Simulation summary

| crystal | case | method | remark | result |
|---|---|---|---|---|
| cleavage of SiH3N(CH3)2* into SiH2N(CH3)2* + H* on a tetragonal WSi2(112) slab terminated by Si and pre-covered by 4.8 CH3 per nm² | lateral cell area: 1.24 nm² | RPBE//rev-vdW-DF2 | the surface itself rearranges; the reactant is unbound in this method, so this means little | intrinsic activation energy of the surface step, from the adsorbed reactant 2.29 eV |
| reaction MoO2(acac)2* → MoO2(acac)* + acac* on Mo(321) precovered with 16.2 B per nm² | 1.67 nm² cell, acac: acetylacetonate | optB88-vdW//rev-vdW-DF2 | the same calculation in rev-vdW-DF2 missed its lab check on clean surfaces' barriers; the barrier may be too high, as the path starts above the reactants' lowest state | intrinsic activation energy of the surface step, from the adsorbed reactant 1.49 eV; saddle-point energy with respect to the gaseous reactant -2.85 eV |
| surface reaction Al(N(CH3)2)3F(ads) → Al(N(CH3)2)2F(ads) + N(CH3)2(ads) on RuAl(110) with mixed Al/Ru termination | - | RPBE//rev-vdW-DF2 | - | intrinsic activation energy of the surface step, from the adsorbed reactant 0.19 eV |
| surface reaction SiI3(a) → SiI2(a) + I(a) on the Si termination of hexagonal MoSi2(10-11) | - | optB88-vdW//rev-vdW-DF2 | the same calculation in rev-vdW-DF2 missed its lab check; the surface itself rearranges; an adsorbate has partly split; further bonds break past the saddle | intrinsic activation energy of the surface step, from the adsorbed reactant 0.06 eV |
| decomposition of adsorbed CH2CN to adsorbed CH2 and adsorbed CN on Hf/N-terminated HfN(100) | - | RPBE//rev-vdW-DF2 | - | intrinsic activation energy of the surface step, from the adsorbed reactant 1.64 eV |
| step SiIOCH(CH3)2* → CH3CH(CH3)O* + SiI* on the (131) surface of C54-TiSi2 (a < b < c) with Si/Ti termination | - | RPBE//rev-vdW-DF2 | - | intrinsic activation energy of the surface step, from the adsorbed reactant 0.34 eV |
| reaction SiCl4* → SiCl3* + Cl* on Si-terminated NiSi2(111) precovered with 5.2 Cl per nm² | lateral cell area: 1.15 nm² | r²SCAN+rVV10//rev-vdW-DF2 | the same calculation in rev-vdW-DF2 missed its lab check on clean surfaces' barriers | intrinsic activation energy of the surface step, from the adsorbed reactant 1.41 eV; Ea,rev (from separately adsorbed products) 1.72 eV; saddle-point energy with respect to the gaseous reactant 0.90 eV |
| the reaction Ni(CH2CHCH2)(Cp)* → Ni(cyclo[CCHCHCHCH])(CH2CHCH2)* + H* on Ni/Si-terminated NiSi(111) precovered with 5.2 Cl per nm² | 1.16 nm² cell | rev-vdW-DF2 | this method missed its lab check on clean surfaces' barriers; the layer rearranges into a higher form than its reference, and a lower one may exist; the search may have missed a lower arrangement of the layer | intrinsic activation energy of the surface step, from the adsorbed reactant 1.09 eV; saddle-point energy with respect to the gaseous reactant 0.40 eV |
| reaction Sc(N(CH3)2)3* → Sc(N(CH3)2)2* + N(CH3)2* on Al/Sc-terminated Al3Sc(111) precovered with 10.3 H per nm² | lateral cell area: 2.03 nm² | RPBE//rev-vdW-DF2 | the surface itself rearranges | intrinsic activation energy of the surface step, from the adsorbed reactant 1.07 eV |
| the reaction SiH(CH3)3* → SiH(CH3)2* + CH3* on Ru(0001) precovered with 2.5 acac per nm² | 1.59 nm² cell, acac: acetylacetonate | optB88-vdW//rev-vdW-DF2 | the same calculation in rev-vdW-DF2 missed its lab check on clean surfaces' barriers; the saddle has no imaginary mode on a rigid slab; DFT didn't follow the whole path; an earlier saddle may be higher | intrinsic activation energy of the surface step, from the adsorbed reactant 0.92 eV |
| adsorbed CH3CCH → adsorbed CH2CCH + adsorbed H on θ-CuAl2(101) with Al/Cu termination | - | r²SCAN+rVV10//rev-vdW-DF2 | the same calculation in rev-vdW-DF2 missed its lab check | intrinsic activation energy of the surface step, from the adsorbed reactant 1.59 eV; saddle-point energy with respect to the gaseous reactant -0.54 eV |
| Ir(CH2CHCH2)3* dissociation into Ir(CH2CHCH2)2* and CH2CHCH2* on H-precovered Ir(211) (5.5 H/nm²) | lateral cell area: 1.82 nm² | r²SCAN+rVV10//rev-vdW-DF2 | the same calculation in rev-vdW-DF2 missed its lab check on clean surfaces' barriers | intrinsic activation energy of the surface step, from the adsorbed reactant 0.35 eV; ΔETS relative to the clean surface (gas-phase reference for both) 1.99 eV |